First-principles data

Q: What does DFT (PBEsol) give for diffusion of Si along the fcc Cu Σ5 (310)[001] symmetric tilt GB (remark: the same calculation in r2SCAN missed its lab check)?
A: The energy of substitutional Si relative to the lowest-energy Si configuration there is 0.00 eV, the ΔE(Si_Cu–V_Cu) vs. the lowest-energy Si configuration there is 0.57 eV and the relative stability of the Si interstitial/interstitialcy (energy above the lowest-energy Si state there) is 0.21 eV.